Crystal; System; Theory; Remark; E_th (thermochemical, 0 K) [eV]
gas-phase dissociative electron attachment e⁻ + 4-NCC6H4NH2 → C6H6N (SMILES Nc1cc[c]cc1) + CN⁻; parent molecule: 4-aminobenzonitrile; PBE0-D3(BJ)//ωB97X-D3(BJ); not checked against measurements; 2.19
dissociative electron attachment to gas-phase InCl2(AsH3) yielding InCl(AsH3)⁻ + Cl; -; ωB97M-V//ωB97X-D3(BJ); not checked against measurements; 1.64
gas-phase dissociative electron attachment e⁻ + EtNH2 → C2H5⁻ + NH2; parent molecule: ethylamine; CCSD(T)//ωB97X-D3(BJ); not checked against measurements; 3.79
the gas-phase dissociative ionization e⁻ + CF3CF2CH3 → CH3CF2CF2⁺ + F + 2 e⁻; parent molecule: 1,1,1,2,2-pentafluoropropane; ωB97M-V//ωB97X-D3(BJ); -; 13.86